{"compound": "Co2ZrSi2", "space_group": "I4/mmm", "system": "neutral cobalt monovacancy (V_Co), 25-atom cell", "method": "r²SCAN", "DOS within ~0.4 eV of EF [states/eV per atom]": 0.501}
{"compound": "Si3C2", "space_group": "R3m", "system": "carbon-site boron (B_C) (site 4 of 4), 6.25% B", "method": "PBE+D3(BJ)", "DOS within ~0.4 eV of EF [states/eV per atom]": 0.176}
{"compound": "HfTaSi2", "space_group": "R-3m", "system": "neutral silicon interstitial (Si_i), 28-atom cell", "method": "DFT-LDA", "DOS within ~0.4 eV of EF [states/eV per atom]": 0.493}
{"compound": "BaSrNb2O6", "space_group": "P4/mmm", "method": "optB86b-vdW", "DOS within ~0.4 eV of EF [states/eV per atom]": 0.249}
{"compound": "SnAs", "space_group": "I4/mmm", "method": "r²SCAN", "DOS within ~0.4 eV of EF [states/eV per atom]": 0.354}
{"compound": "CdSnTe3", "space_group": "R3m", "system": "tin-site antimony (Sb_Sn), 14.3% Sb", "method": "WC", "DOS within ~0.4 eV of EF [states/eV per atom]": 0.569}
{"compound": "WMoGe2Si2", "space_group": "Amm2", "method": "r²SCAN", "DOS within ~0.4 eV of EF [states/eV per atom]": 0.146}
{"compound": "Ni5Au7AgIn3", "space_group": "Amm2", "system": "indium-site aluminum (Al_In) (next to 10 Au and 2 Ni), 1 in 6", "method": "r²SCAN", "DOS within ~0.4 eV of EF [states/eV per atom]": 0.564}
{"compound": "Si4GeC3", "space_group": "P-43m", "method": "r²SCAN+rVV10", "remark": "doubtful", "DOS within ~0.4 eV of EF [states/eV per atom]": 0.092}
{"compound": "PtNiGe2", "space_group": "Pmn2_1", "system": "(100) slab, 5.4 Å film", "method": "GGA-PBE", "DOS within ~0.4 eV of EF [states/eV per atom]": 0.528}
{"compound": "GeSi2C2Sn", "space_group": "P3m1", "method": "PW91", "DOS within ~0.4 eV of EF [states/eV per atom]": 0.102}
{"compound": "NbWMo2S8", "space_group": "Pmm2", "system": "neutral tungsten on the molybdenum site (W_Mo) (site 2 of 2), 24-atom cell", "method": "DFT-LDA", "DOS within ~0.4 eV of EF [states/eV per atom]": 0.299}
{"compound": "WZrSeTe3", "space_group": "P3m1", "system": "neutral tungsten monovacancy (V_W), 24-atom cell", "method": "GGA-PBE", "DOS within ~0.4 eV of EF [states/eV per atom]": 0.642}
{"compound": "CuAl2-type Ta2Ni", "method": "r²SCAN", "DOS within ~0.4 eV of EF [states/eV per atom]": 0.836}
{"compound": "HfTi3Si8", "space_group": "C222", "system": "titanium-site zirconium (Zr_Ti) (site 2 of 2), 1 in 6", "method": "DFT-LDA", "DOS within ~0.4 eV of EF [states/eV per atom]": 0.333}
{"compound": "Zn2CdSb2P4", "space_group": "P-42m", "method": "optB88-vdW", "DOS within ~0.4 eV of EF [states/eV per atom]": 0.211, "largest normal-mode wavenumber at the simulation cell's Brillouin-zone center [cm^-1]": 292.7}
{"compound": "PtNiSi2", "space_group": "Pm", "system": "neutral silicon monovacancy (V_Si) (next to 2 Ni, 4 Pt and 4 Si), 24-atom cell", "method": "GGA-PBEsol", "DOS within ~0.4 eV of EF [states/eV per atom]": 0.218}
{"compound": "Ti2FeCo", "space_group": "P4/mmm", "method": "GGA-PBE", "DOS within ~0.4 eV of EF [states/eV per atom]": 0.715, "spin polarization near EF [%]": 38.10, "maximum local spin moment [μB]": 0.869, "enthalpy of mixing ΔH_mix from the Pm-3m end members TiFe and TiCo [meV per atom]": 4.012}
{"compound": "Ga2AsSb", "space_group": "P3m1", "method": "DFT-LDA", "DOS within ~0.4 eV of EF [states/eV per atom]": 0.060}
{"compound": "Nb2RuWO8", "space_group": "P-1", "method": "DFT-LDA", "DOS within ~0.4 eV of EF [states/eV per atom]": 0.725}
{"compound": "fluorite-type PtAl2", "space_group": "Fm-3m", "system": "neutral platinum monovacancy (V_Pt), 48-atom cell", "method": "LAK", "DOS within ~0.4 eV of EF [states/eV per atom]": 0.363}
{"compound": "Ruddlesden–Popper Sr3V2O7", "space_group": "I4/mmm", "system": "N substituting for O (site 3 of 3), 14.3% N", "method": "r²SCAN", "remark": "doubtful: the average over energy may be far from the value at the Fermi level itself, and can even change the other way", "DOS within ~0.4 eV of EF [states/eV per atom]": 0.165}
{"compound": "MgCu2", "space_group": "Fd-3m", "method": "PW91", "DOS within ~0.4 eV of EF [states/eV per atom]": 0.376}
{"compound": "rock-salt SnP", "space_group": "Fm-3m", "system": "tin-site cadmium (Cd_Sn), 1 in 16", "method": "GGA-PBEsol", "DOS within ~0.4 eV of EF [states/eV per atom]": 0.306}